[HISS] an As dangling bond (backed by one Al, one Ga and one In) near the interface of Al2O3 on As-terminated In0.5Ga0.5As(001), 1.1 Å into the In0.5Ga0.5As from interface 1, the upper As-terminated (001) face of In0.5Ga0.5As against Al2O3, total charge 0, reaction: among the atoms of As-H + HF, a step that breaks As-H, Al-O and F-H and forms As-As, O-Al, O-Al, Al-O, Al-O and H-H (remark: one path at one site in one model; a more direct path may be much lower; an end point may not be fully relaxed; may include a change elsewhere in the stack; not checked against measurements): energy of the transition state relative to the neutral passivated site alone and HF in the gas = 0.56 eV